When a full inhibitor layer of aniline (bound by aniline + F* → C6H6N* + HF) on amorphous SiO2 with 4.1 F per nm² (1.45 nm² cell, 3.4 molecules per nm²) is calculated with r²SCAN+rVV10 (remark: one patch of a glass that a learned potential made; the full layer is unfavourable at 200 °C and 100 Pa; the slab has a lower form; this layer may not form), the average nitrogen–silicon distance for the bonds that attach the adsorbate to the surface is 1.70 angstrom, the mean Bader (QTAIM) charge of a molecule's largest adsorbed fragment is -0.78 e and the change in cell dipole moment relative to the uninhibited surface, positive with the positive end outward is 0.67 e Å.